First-principles data

crystal  system  functional  remark  initial-state O 1s binding-energy shift (relative to its element's mean in the defect-free film) [eV]  initial-state O 1s binding-energy shift (relative to the same atom without the defect) [eV]
InGaZnO4 (amorphous, low density, 5.53 g/cm³)  O atom (bonded to 1 In, 1 Ga and 2 Zn; 2.61 Å from the defect) at an O vacancy holding one H (charge -1; as H on metal; the missing O was bonded to 3 In and 1 Zn; nearest metals In at 1.7 Å, Zn at 2.0 Å, In at 2.5 Å, In at 2.7 Å and In at 2.8 Å)  DFT (r2SCAN)  not checked against measurements; a learned potential made the glass; it may ionize in a larger cell; metals trap two of the electrons, and in HSE06 such forms are almost never as stable as charge +1; without the cell's charged background, about 0.2 eV higher per unit of positive charge; with the core hole its sign may differ  0.09  0.16